Simulation summary

Q: What does RPBE give for a 3-atom Au cluster on θ-TaN(0001) with a full layer of NH in the sites of the next N (unreacted with the surface) (remark: the same calculation in r2SCAN+rVV10 missed its lab check; an idealized termination)?
A: The energy of the heaped or upright form less the flat-lying form is 0.80 eV.